Computed values

Cs₂Th(AsO₄)₂ (I4₁/amd) | r2SCAN meta-GGA | Cs-site Vzz 18.4 ×10²¹ V/m² | electric field gradient asymmetry η at the cesium nucleus 0.91 | Cs quadrupolar coupling magnitude 1.53 MHz | max. NQR freq. (Cs) 0.298 MHz | Th-site Vzz 7.28 ×10²¹ V/m² | electric field gradient asymmetry η at the thorium nucleus 0.00